dissociation of adsorbed Rh(CH2CHCH2)(CO)2 into Rh(CH2CHCH)(CO)2* and H* on the Al/Rh-terminated (110) surface of RhAl at a H precoverage of 7.9 nm⁻² (lateral cell area: 1.01 nm²) was studied in RPBE//rev-vdW-DF2, where its forward activation barrier from the adsorbed reactant equals 2.01 eV, its apparent activation energy relative to the gas-phase reactant equals 1.38 eV and its E_TS(covered) − E_TS(clean), both relative to the gas phase equals 1.51 eV.
Within HSE06 ΔSCF on r2SCAN+rVV10 geometries, a surface F atom (bonded to Hf; 0.5 Å below the adsorbate-free surface's top heavy atom) beside reacted AlHMe2 (split into CH3Al (on F) and CH4 (with no bond to the surface)) on F-terminated m-HfO2(-111) (18.3 F nm⁻²) (0.76 nm⁻² coverage) (remark: its lab check passed, but had no case like this; the surface is metastable, as it has a lower form; other products may be lower) is found to have a binding energy E_b of the fluorine 1s level with respect to the vacuum level of the surface without adsorbates (calibrated to one measured line) of 691.28 eV.
Within rev-vdW-DF2, an adatom of Ta on free-standing monolayer 2H-WS2 (remark: the same atoms are lower as another defect; such values missed their lab check) is found to have a (1+/0) CTL above the VBM of 0.83 eV, a (1+/0) CTL below the CBM of 1.04 eV, an ε(+1/0) vs. vacuum of -5.10 eV, a (0/1-) CTL above the VBM of 1.76 eV, a (0/1-) CTL below the CBM of 0.10 eV and an ε(0/-1) vs. vacuum of -4.17 eV.
Within BEEF-vdW + harmonic transition-state theory on rescaled rev-vdW-DF2 geometries and vibrations, F out-diffusion at Si-terminated Mo3Si(110) (10.3 at./nm² of adsorbed F (7 per simulation cell), weakest-bound atom migrating from the deeper (2.15–4.3 Å) to the shallower (≤ 2.15 Å) subsurface region, most stable site in each, others as surface spectators) (remark: not checked against measurements) is found to have a decadic logarithm of the 200 °C rate coefficient in s⁻¹ of 10.2, a decadic logarithm of the 300 °C rate coefficient in s⁻¹ of 10.7 and a decadic logarithm of the 400 °C rate coefficient in s⁻¹ of 11.0.
MoF5* dissociation to MoF4* + F* over Si-precovered, Si-terminated tetragonal MoSi2(112) (16.9 adatoms/nm²) (lateral cell area: 1.24 nm²) was studied in harmonic transition-state theory on RPBE//rev-vdW-DF2 (remark: the surface itself rearranges; the layer rearranges into a lower form than its reference; an adsorbed state may be short-lived; a ligand has nearly left the adsorbed molecule; the layer has a lower arrangement that the search missed; counts from the reactant's rearranged layer; no saddle, as the path falls straight to the products; may be too fast, as any rise to the separated fragments isn't counted), where its log10 of the forward rate constant in s⁻¹ at 200 °C equals 12.5, its log10 of the forward rate constant in s⁻¹ at 300 °C equals 12.4 and its log10 of the forward rate constant in s⁻¹ at 400 °C equals 12.4.
Within r2SCAN+rVV10, a top In atom (originally bonded to 3 O and 3 F) carrying 2 NH2 (the surface has 2 F fewer) on surface-fluorinated bixbyite In2O3(111) (F coverage: 3.4 atoms/nm²) (A = 1.78 nm² per surface cell) is found to have a net Bader charge on the In atom of 1.92 e, a summed ligand Bader charge of -1.05 e, an outward displacement Δz of the indium atom of 0.18 Å, a shortest In–surface bond length of 2.15 Å and a number of remaining In–surface bonds of 4.
Within hybrid DFT (HSE06), the (Hf_Al–Vac_Al) defect complex in alpha-aluminum oxide (charge +2, spin 2, about C1 symmetry, nucleus: O with 4 Al at 1.87 to 1.98 Å, 4.84 Å from the atom with the most spin) (remark: the ground state is unsure) is found to have a ¹⁷O A-tensor eigenvalue of smallest magnitude of -1.49 MHz, an intermediate-magnitude principal value of the ¹⁷O hyperfine tensor of -1.63 MHz, a largest-magnitude principal value of the ¹⁷O hyperfine tensor of -19.2 MHz and an A_iso^core(¹⁷O) of 4.80 MHz.
the reaction H2O2* → 2 OH* on Ir(111) precovered with 1.9 (MeCp) per nm² (lateral cell area: 1.61 nm²) was studied in harmonic transition-state theory on optB88-vdW//rev-vdW-DF2 (remark: the same calculation in rev-vdW-DF2 missed its lab check on clean surfaces' barriers; any barrier to entering the layer is left out; no saddle was found on the path), where its log₁₀ of the reaction probability per gas-surface collision at 300 °C, without blocking by the layer equals 0.0.
Within r2SCAN molecular dynamics, a recoiling O atom in InGaZnO4 (layered, Ga/Zn-ordered structure, axes b < a < c, bonded to 1 Ga and 3 In, 182-atom cell at 0 K, kicked about 3° off [-100], 28° from pointing at a bonded neighbour, on a line that passes 1.1 Å from the In atom 2.0 Å ahead, one trajectory after a recoil of 22.6 eV) (remark: may be off, as a trajectory didn't conserve energy well; may depend on the k-points and the cell's size) is found to have an excess potential energy over the defect-free crystal at t = 2.73 fs of 1.30 eV, an excess potential energy over the defect-free crystal at t = 4.09 fs of 3.49 eV, an excess potential energy over the defect-free crystal at t = 5.49 fs of 7.03 eV, an excess potential energy over the defect-free crystal at t = 8.55 fs of 11.54 eV, an excess potential energy over the defect-free crystal at t = 12.28 fs of 7.07 eV and an excess potential energy over the defect-free crystal at t = 18.81 fs of 9.34 eV.
interstitial F in a stack of monoclinic HfO2(010) between TiN(001) electrodes with 7.5 more O per nm² (2.4 Å inside the electrode from interface 1, 9.4×10¹³ per cm²) was studied in DFT (PBEsol) (remark: one site in one model; the defect moves or rebonds away from this site), where its Q_Bader(F) equals -0.85 e.
the reaction Ru(chd)(CO)3* → Ru(cyclo[CH2CHCHCHCHCH])(CO)3* + H* on Ru(10-15) precovered with 5.9 O per nm² (1.69 nm² cell, chd: 1,3-cyclohexadiene) was studied in RPBE//rev-vdW-DF2 (remark: the layer rearranges into a higher form than its reference, and a lower one may exist; the search may have missed a lower arrangement of the layer), where its apparent activation energy relative to the gas-phase reactant equals 1.66 eV.
The (O_N–O_N) defect complex in aluminum nitride (charge +1, spin 1/2, about Cs symmetry, nucleus: Al with 3 N at 1.88 to 1.91 Å and 1 O at 1.98 Å, 2.96 Å from the atom with the most spin, mean of 2 alike) was studied in PBEsol on HSE06 geometries (remark: this charge is never the stable one; the isotropic part lacks core polarization), where its isotropic component of the aluminum-27 hyperfine interaction equals 41.8 MHz and its b(²⁷Al) = (A_∥ − A_iso)/2 equals 6.77 MHz.
MoS2 (P63/mmc) (2H polytype, in tension along [10-10], other stresses relaxed) was studied in rev-vdW-DF2, where its true stress in tension at 15% strain equals 20.5 GPa, its true stress in tension at 17.5% strain equals 22.3 GPa, its true stress in tension at 20% strain equals 23.7 GPa, its true stress in tension at 22.5% strain equals 24.7 GPa, its true stress in tension at 25% strain equals 25.4 GPa and its true stress in tension at 27.5% strain equals 25.4 GPa.
the aqueous cleavage of the Si-O bond of Si(OH)-O at a corner of the cage Si4O6, whose other corners bear H (a cluster model of SiO2) by water (helped by H3PO4) (3 further explicit waters, etchant at 1 mol/L, associative path) was studied in ωB97M-V/SMD//B3LYP-D4 (remark: this method missed its lab check; the change with temperature is unreliable), where its free energy of activation ΔG_act (80 °C, max. rise from reactants or any prior minimum) equals 74.4 kJ/mol, its base-10 logarithm of the per-bond Eyring rate in s⁻¹ at 80 °C and an etchant concentration of 1 mol L⁻¹ equals 1.9, its free energy of activation ΔG_act (160 °C, max. rise from reactants or any prior minimum) equals 91.0 kJ/mol and its base-10 logarithm of the per-bond Eyring rate in s⁻¹ at 160 °C and an etchant concentration of 1 mol L⁻¹ equals 2.0.
polar orthorhombic (Pca21) ZrO2 with Pr on 6.25% of the cation sites and compensating vacancies on 1.56% of the O sites (stress-free, one quasi-random Zr30Pr2O63 cell, uniform polarization reversal with the polar and spacer layers swapping roles) was studied in r2SCAN+rVV10 (remark: 4f levels left out), where its volume per cation at the transition state equals 34.54 Å3 and its calculated E_g (at the transition state) equals 3.94 eV.
Within r2SCAN ΔSCF on r2SCAN+rVV10 geometries, a C atom (in C10H10LaO3; bonded to H, 2 C and La; C-C 1.42 to 1.51 Å, C-La 2.68 Å) of the adsorbed product of the step O-La(C5H5)2* + O3 → O-La(C5H5)(C5H5O3)* (earlier: LaCp3 binds at O-H and loses Cp as CpH) on α-cristobalite SiO2(101) with 4.9 single silanols per nm² (coverage 0.61 per nm²) (remark: its lab check passed, but had no case like this; the product may have lower forms) is found to have a binding energy E_b of the carbon 1s level with respect to the vacuum level of the surface without adsorbates (calibrated to one measured line) of 288.50 eV.